Computed values

RbC$_{2}$O$_{2}$ (No. 12), fixed CsC$_{2}$O$_{2}$ cell
functional: r2SCAN meta-GGA
ε(0): 8

chalcopyrite-type CuPN$_{2}$
functional: PET-OMat-S (machine-learned potential)
average volume per atom: 10 Å^3/atom